Calculated properties

r2SCAN+rVV10 run on vacuum-separated HfO2 (110) slab containing 6 cation planes and constructed from the tetragonal structure (space group P42/nmc), indexed on a 3.6 × 3.6 × 5.2 Å cell, at +1.5% biaxial strain, bare, held to its symmetry (remark: not checked against measurements; keeps its phase only while its symmetry is held) finished: mean cation–O bond length for 2-coordinate O at the surface = 2.05 Å, average Bader charge on surface O atoms bonded to 2 cations = -1.27 e, mean cation–O bond length for 4-coordinate O at the surface = 2.25 Å, average Bader charge on surface O atoms bonded to 4 cations = -1.34 e
r2SCAN+rVV10 run on Pca2_1 Hf0.5Zr0.5O2 (011) slab in vacuum (10 cation layers), polar axis c, Hf and Zr in alternate planes, bare (remark: not checked against measurements; it may have no barrier to the lower form; only metastable) finished: average bond length d_avg of O coordinated to 2 metal atoms at the surface with positive polarization charge = 2.00 Å, mean net Bader charge of O coordinated to 2 metal atoms at the positive polar face = -1.26 e, average bond length d_avg of O coordinated to 3 metal atoms at the surface with positive polarization charge = 2.16 Å, mean net Bader charge of O coordinated to 3 metal atoms at the positive polar face = -1.34 e
r2SCAN+rVV10 run on a free-standing (101) film of 4 cation layers cut from polar orthorhombic (Pca21) ZrO2, polar axis c, bare (remark: not checked against measurements) finished: average bond length of 2-fold coordinated O at the negative polar surface = 2.00 Å, average net Bader charge of O with 2 cation neighbors at the P− surface = -1.25 e, average bond length of 3-fold coordinated O at the negative polar surface = 2.13 Å, average net Bader charge of O with 3 cation neighbors at the P− surface = -1.31 e